Calculated properties

Q: What does TASK give for an O vacancy near the SiO$_2$/Si$_{0.75}$Ge$_{0.25}$(110) interface, with Si$_{0.75}$Ge$_{0.25}$ strained to Si (at a depth of 2.6 Å in amorphous SiO$_2$ from interface 2, 2-fold coordinated by Si) (remark: one site in one model; the carrier is trapped on other atoms nearby; its rebonding leaves an atom further out short of a bond; the same calculation in HSE06 missed its lab check)?
A: The effective Hubbard correlation energy U of the defect at charge +1 is -1.41 eV.

Task: estimate the DFT-PBEsol result for the band of the symmetric N-C stretch of CH3 bonded to N (3 modes per cell) at the reacting site after the step La-O-H* + Hf(NMe2)4 → La-O-Hf(NMe2)3* + HNMe2 (earlier: LaCp3 binds at O-H and loses Cp as CpH, then H2O replaces the grafted group's Cp with OH, releasing CpH (twice)) on SiO$_2$(101) (α-cristobalite, 4.9 single silanols/nm²) (computational cell 1.6 nm² in area) (remark: such values missed their lab check in r2SCAN+rVV10; another conformer than in r2SCAN+rVV10; other bonds also changed, which the equation doesn't show; the product may have lower forms).
Answer: intensity-weighted band center in the harmonic approximation 955 cm⁻¹

Task: estimate the DFT (r2SCAN) result for an O atom (bonded to 1 In and 3 Zn; 3.18 Å from the defect) at interstitial H (charge -1; as a hydroxyl; nearest metals Zn at 2.4 Å, In at 2.8 Å, In at 2.9 Å, In at 3.0 Å and In at 3.1 Å) in amorphous In-Zn mixed oxide with a molar In-to-Zn ratio of 2:1 (remark: such values missed their lab check; a learned potential made the glass; metals trap two of the electrons, and in HSE06 such forms are almost never as stable as charge +1).
Answer: oxygen-17 quadrupolar coupling C_Q 1.98 MHz and asymmetry η$_Q$ of the quadrupole coupling tensor 0.59

Q: What does DFT (r2SCAN) give for a Zn atom (bonded to 4 O; 3.61 Å from the defect) at an O vacancy (charge +2; the missing O was bonded to 2 In and 1 Ga; nearest metals Ga at 2.0 Å, In at 2.2 Å, In at 2.5 Å, Ga at 3.3 Å and Zn at 3.6 Å) in amorphous oxide with a metal composition of In:Ga:Zn = 2:1:2 (remark: such values missed their lab check; a learned potential made the glass; includes a lasting rearrangement of the glass)?
A: The electric quadrupole interaction constant C_Q(⁶⁷Zn) is -20.9 MHz and the asymmetry η$_Q$ of the quadrupole coupling tensor is 0.60.

Task: estimate the rev-vdW-DF2 result for atomic C adsorbed on Al-terminated D023-ZrAl3(110) (remark: this method missed its lab check).
Answer: formation energy relative to CH$_4$(g) and H$_2$(g) 1.99 eV

Q: What does rev-vdW-DF2 on r2SCAN+rVV10 geometries give for one Ne atom in amorphous InGaZnO4 (at one cell's lowest site, centred 2.53 Å from the nearest atom of the undisturbed glass, closest contact Ne to O 2.62 Å) (remark: not checked against measurements; a learned potential made the glass)?
A: The solution energy E$_{sol}$ (gas-phase reference, negative = bound) is 0.22 eV.

Task: estimate the PBEsol ΔSCF on r2SCAN+rVV10 geometries result for a Br atom (in Br3Zr; bonded to Zr, and to Zr of the surface) of the adsorbed product of the step O-H* + ZrBr4 → O-ZrBr3* + HBr on hydroxylated monoclinic ZrO2(-111), with 4.5 bridging OH per nm² (coverage 0.75 per nm²) (remark: its lab check passed, but had no case like this; the product may have lower forms).
Answer: Br 3d5/2 binding energy (referenced to the vacuum level of the adsorbate-free surface, calibrated to one measured line) 73.17 eV

Q: What does rev-vdW-DF2 give for Ni(CH2CHCH2)Cp adsorbed on Ni/Si-terminated NiSi(111) precovered with 4.3 I per nm² (1.16 nm² cell)?
A: The closest C(ads)–Si(surf) contact is 1.91 Å, the longest intra-adsorbate Ni-C bond length is 2.16 Å and the longest carbon-carbon bond length in the adsorbate is 1.50 Å.

Task: estimate the harmonic transition-state theory on rev-vdW-DF2 result for loss of the cyclo-CCHCHCHCH ligand from Ru(cyclo-CCHCHCHCH)(CH$_3$)(CO)$_2$* to the Ru(0001) surface, leaving Ru(CH$_3$)(CO)$_2$* (remark: this method missed its lab check on barriers; a ligand is bound by another atom than usual).
Answer: log10 of the reverse rate coefficient in s⁻¹ per surface site at 300 °C, for unit coverages of the reacting species 10.9

Q: What does hybrid DFT (HSE06) give for a Hf–La defect pair (HfAl–LaAl) in alpha-Al$_2$O$_3$ (space group R$\bar{3}$c) (charge +2, spin 1/2, about C1 symmetry, nucleus: O with 3 Al at 1.87 to 1.94 Å, 1 O at 2.08 Å and 1 La at 2.21 Å, 2.08 Å from the atom with the most spin)?
A: The ¹⁷O Fermi contact term is -76.9 MHz, the anisotropic part b of the ¹⁷O hyperfine interaction (A∥ = a$_{iso}$ + 2b) is -63.1 MHz, the nuclear quadrupole coupling constant of ¹⁷O is -5.52 MHz, the asymmetry of the EFG tensor is 0.32, the atomic spin population (Voronoi partitioning) is 0.366 electrons and the N$_s$↑ − N$_s$↓ in the atom's PAW sphere is 0.012 electrons.

Q: What does rev-vdW-DF2 give for the reaction Mo(CH2CHCH2)Cp(CO)2* → Mo(CH2CHCH)Cp(CO)2* + H* on Mo(110) precovered with 9.1 NH per nm² (slab area 1.75 × 10⁻¹⁴ cm² per cell) (remark: the layer has a lower arrangement that the search missed; the layer rearranges into a higher form than its reference, and a lower one may exist)?
A: The carbon-hydrogen distance in the activated complex (bond being broken) is 1.44 Å, the modulus of the imaginary harmonic frequency of the transition structure on a rigid slab is 1048 cm⁻¹, the q$_{Bader}$(ads) at the TS is -2.90 e and the change in forward activation energy on including zero-point energy is -0.14 eV.

Q: What does ωB97M-V/SMD//B3LYP-D4 give for the oxidation of the Ge–H bond in the Ge cluster model GeH(GeH$_3$)$_2$-H by Br$_2$ in aqueous solution (3 additional explicit water molecules, 1 M etchant, single-step oxidation) (remark: this method missed its lab check; no saddle was found, so a constrained structure stands in for it)?
A: The electronic energy of the transition state relative to the separated reactants (Ge-Br forms, H-Br forms, Ge-H breaks and Br-Br breaks) is -16.7 kJ/mol.

Q: What does HSE06 on r2SCAN geometries give for a vacancy on the Ga sublattice at the P core of the Lomer edge dislocation in GaP (space group F$\bar{4}$3m) (Burgers vector 1/2⟨110⟩, line along ⟨110⟩, glide plane (001), core structure: 5/7 ring, one defect per 15.4 Å of line) (remark: not checked against measurements; the crystal between the cell's cores is strongly sheared)?
A: The thermodynamically stable defect charge state at the core, midgap Fermi level is -1 e, the equilibrium charge state q in the bulk for E$_F$ = E$_{VBM}$ + E$_g$/2 is -2 e, the (+3/+1) transition level above the bulk valence band maximum for the defect in bulk material is 0.37 eV, the (+1/-2) transition level above the bulk valence band maximum for the defect in bulk material is 1.01 eV and the (-2/-3) transition level above the bulk valence band maximum for the defect in bulk material is 1.12 eV.

Q: What does RPBE on r2SCAN geometries give for the recoil ejection of Br from the surface of initially bare Ge(100), with buckled dimers (p(2×2)), then modified (added Br: 3.1 per nm²) (kick along the outward normal to the Br atom, which has 1 Br-Ge bond to the surface and is outermost, 1.28 nm² cell at 0 K) (remark: the same calculation in r2SCAN missed its lab check on differences between elements' cohesive energies)?
A: The frozen-geometry removal energy E$_{rem}$ of neutral Br is 2.88 eV.

Task: estimate the RPBE//r2SCAN+rVV10 result for the etch step *HfF5 + HF(g) → *HfF5-F + H (on 1 O) (HF splitting its H-F bond) on non-crystalline HfO$_2$ with 6.7 F atoms per square nanometre (at a site where one Hf atom starts bonded to F at 1.89, F at 2.06, F at 2.09, F at 2.15, F at 2.16, O at 1.96 Å, 1.19 nm² cell) (remark: not checked against measurements; an adsorbed atom ends beneath the surface; one patch of a glass that a learned potential made; one site of one small amorphous model; the surface is metastable, as it has a lower form).
Answer: energy change for the same dissociation on going from isolated reactants to the most stable product identified (whose bonding need not match the equation) -0.21 eV

Task: estimate the r2SCAN+rVV10 result for the ligand transfer Cl* + H(Me2amd) → Me2amd* + HCl (Me2amd = N,N'-dimethylacetamidinate), which hands Me2amd to a top Co atom (originally bonded to 5 Cl) on CoCl$_2$ (10$\bar{1}$4) surface (periodic surface cell, 1.49 nm² in area) (remark: not checked against measurements).
Answer: adsorption energy of the unreacted molecule (negative = exothermic) -1.50 eV, energy of the adsorbed products relative to the separated reactants, before desorption 0.17 eV and E$_{rxn}$ for the most stable form of the surface found, isolated reactants to isolated products 0.17 eV